Task: estimate the r²SCAN result for Al₂Ca₃Ge₂ in Immm, No. 71.
Answer: ε2^inter(3 eV) 14 and ε2^inter(5 eV) 5.6

Q: What does r²SCAN+U+rVV10 give for Cl₅Mn₂Tl in Cmcm, No. 63?
A: The E_form is -1.50 eV/atom.

Task: estimate the r²SCAN result for InScZn₂ in Cmcm, No. 63 (remark: elastically unstable).
Answer: ρ 6.64 g/cm^3

Q: What does r²SCAN give for CoFe₁₄Mn in Cmmm, No. 65?
A: The ρλ product along the least favorable axis is 11.3 ×10⁻¹⁶ Ω m² and the spin polarisation of the current is 65 %.

Q: What does r²SCAN give for AgCu₂Mg₈ in C2/m, No. 12?
A: The ωp is 6.41 eV, the root-mean-square Fermi velocity is 10.2 ×10⁵ m/s, the ρ0λ product is 12.9 ×10⁻¹⁶ Ω m², the lowest Drude plasma frequency is 6.17 eV, the ωp,max is 6.71 eV and the ρλ along the most favorable axis is 11.7 ×10⁻¹⁶ Ω m².

Q: What does r²SCAN give for C₂CoSm in Cc, No. 9?
A: The ωp is 0.77 eV, the root-mean-square Fermi velocity is 1.37 ×10⁵ m/s, the ρ0λ product is 124 ×10⁻¹⁶ Ω m², the lowest Drude plasma frequency is 0.52 eV, the ωp,max is 0.89 eV and the ρλ along the most favorable axis is 92.7 ×10⁻¹⁶ Ω m².

Q: What does r²SCAN+rVV10 give for Ba₂InPrSe₅ in Cmc2₁, No. 36?
A: The volume per atom is 30.6 Å³/atom.

Q: What does r²SCAN+rVV10 give for FO₇Sb₅ in C2/m, No. 12?
A: The convex hull distance ΔE_hull is 93 meV per atom, the cohesion energy is 4.15 eV/atom, the ρ is 5.55 g/cm^3 and the SOC-corrected formation energy is -1.456 eV/atom.

Q: What does r²SCAN+rVV10 give for BaBr₆Cs₅ in C2/m, No. 12?
A: The DOS at the Fermi level is 0.36 per eV per atom.

Q: What does r²SCAN give for Zr2PdAl3 in R-3m?
A: The volume per atom is 17.4 Å³/atom.

Q: What does r²SCAN+rVV10 give for ordered RbAuSe₀.₅S₀.₅ in Amm2, No. 38?
A: The E_form is -0.83 eV/atom.

Q: What does r²SCAN+rVV10 shifted to the HSE06 gap give for CuGd₂KSe₄ in Cmcm, No. 63?
A: The calculated onset–gap separation (E_onset − E_gap) is 0.43 eV, the direct optical absorption onset E_onset at 10 μm⁻¹ is 2.98 eV, the direct absorption coefficient at 589 nm is 1.1 per μm and the ideal solar cell efficiency η (thickness L = 0.5 μm, direct absorption) is 14.0 %.